DFT results

N(CH3)4⁺-assisted Si–O cleavage by aqueous OH⁻ in the Si(OSiH3)3-OSiH3 model of SiO2 (associative reaction path, 1 M etchant as a preformed complex, 3 added explicit waters) was studied in ωB97M-V/C-PCM//B3LYP-D4 (remark: this method missed its lab check), where its Gibbs energy of the reactant complex relative to the separated reactants (25 °C) equals 38.6 kJ/mol, its Gibbs energy of the first transition state relative to the separated reactants (Si-O forms, 25 °C) equals 48.3 kJ/mol, its Gibbs energy of the intermediate relative to the separated reactants (adduct, 25 °C) equals -9.1 kJ/mol, its Gibbs energy of the second transition state relative to the separated reactants (Si-O breaks, 25 °C) equals 18.3 kJ/mol and its Gibbs energy of the product complex relative to the separated reactants (25 °C) equals -22.1 kJ/mol.

Within r2SCAN on r2SCAN+rVV10 geometries, a surface S atom (bonded to H and Zn, and to Mo of the adsorbate; accepting an H bond from S, donating an H bond to S; 0.1 Å below the adsorbate-free surface's top heavy atom) beside intact adsorbed MoO2Cl2 on zinc-blende ZnS(110) with one H2S per outermost Zn, two thirds intact and one third as SH + H (adsorbate coverage of 0.82 per nm²) (remark: the surface is metastable, as it has a lower form) is found to have a Bader charge of S (ground state) of -0.43 e and a Bader charge of S (with the core hole, counting its charge) of -0.34 e.

Within r²SCAN, interstitial Mn in α-Al2O3 [R-3c] (in the lowest form on its migration path) (remark: a rival form or path lies close; the supercell may bias an open shell's anisotropy; not checked against measurements) is found to have a lowest principal value of the elastic dipole (positive if it expands the crystal) (charge +1, Fermi level at the valence band top) of 11.6 eV, a middle principal value of the elastic dipole (positive if it expands the crystal) (charge +1, Fermi level at the valence band top) of 11.6 eV and a highest principal value of the elastic dipole (positive if it expands the crystal) (charge +1, Fermi level at the valence band top) of 24.9 eV.

near-interfacial Ga_i defect in an a-Al2O3/a-InGa3Zn2O8 stack (1.3 Å into the amorphous InGa3Zn2O8 from interface 1, bonded to 4 O at charge +3, bonded to 1 Ga + 3 O at charge +1) was studied in HISS (remark: one site in one model; shallow levels aren't counted; includes a wider rearrangement of the stack; the defect moves or rebonds away from this site), where its stable charge across the gap of amorphous InGa3Zn2O8 equals 3 e.